First-principles data

At the HSE06 level, oxygen vacancy with incorporated hydrogen near the interface between amorphous HfO2 and the amorphous Al2O3 beneath it (z = 5.0 Å into amorphous Al2O3, with z = 0 at interface 1) (remark: one site in one model; a metastable level; this method missed its lab check) shows a (0/-1) charge transition level above the VBM of amorphous HfO2 of 4.46 eV.

At the HSE06 level, an O vacancy with added H near the interface of amorphous HfO2 on amorphous SiO2 (5.5 Å into the amorphous SiO2 from interface 1) (remark: one site in one model; a metastable level; the passivant doesn't stay bonded at the defect; this method missed its lab check) shows a (+3/+2) charge transition level above the VBM of amorphous HfO2 of 2.29 eV.